DFT results

Crystal & Space group & System & Method & Theoretical Eg [eV] \\
\hline
In2TeSe & R3m & - & r²SCAN+D3(BJ) & 0.6 \\
trigonal PtSTe & P3m1 & 2D sheet, 4L & PBE+D3(BJ) & 0.0 \\